[HSE06] an N dangling bond (backed by three Ga) with added F near the interface of SiO2 on the polar faces of GaN, 1.1 Å into the GaN from interface 2, the N face, (000-1), of GaN against SiO2 (remark: one site in one model; a metastable level; a lower structure may be missing; a nearby site is lower; a lower state of another sort isn't counted; the carrier is trapped on other atoms nearby; this method missed its lab check): transition level above valence band of GaN (+1/0) = 0.36 eV
[r2SCAN] N-on-O substitution close to the Al2O3/GaN(0001) heterointerface, 2.7 Å deep in a-Al2O3 on Ga-face GaN (0001), interface 1, 3 Al neighbours (remark: one site in one model; the same calculation in HSE06 missed its lab check): transition level above valence band of GaN (0/-1) = 0.96 eV
[HISS] a Ga vacancy near the interface of Al2SiO5 on GaN(0001), 0.8 Å into the GaN from interface 1, the Ga face, (0001), of GaN against Al2SiO5, at a site bonded to 3 N + 1 O (remark: one site in one model; a metastable level in HSE06; a broken-symmetry spin state; the same calculation in HSE06 missed its lab check): transition level above valence band of GaN (+1/0) = 1.31 eV, transition level above valence band of GaN (0/-1) = 1.84 eV
[HISS] interstitial O atom near the interface of HfO2 with GaN(0001), 1.0 Å into the amorphous HfO2 from interface 1, the Ga face, (0001), of GaN against HfO2, bonded to 2 Ga + 1 N at charge +2, bonded to 1 Ga + 2 Hf at charge -2 (remark: one site in one model; includes a wider rearrangement of the stack; the defect moves or rebonds away from this site; not converged with the cell's size; the same calculation in HSE06 missed its lab check): transition level above valence band of GaN (0/-2) = 1.27 eV
[HISS] Ga dangling bond (backed by three N) after F addition, near the interface of Si3N4 on the polar faces of GaN, at a depth of 0.6 Å in GaN, measured from interface 1 between its Ga face (0001) and Si3N4 (remark: one site in one model; a metastable level in HSE06; a lower structure may be missing; the passivant also bonds to other atoms; involves a charge at which the stack's own anions bond to each other; the carrier is trapped on other atoms nearby; the same calculation in HSE06 missed its lab check): transition level above valence band of GaN (+2/+1) = 1.00 eV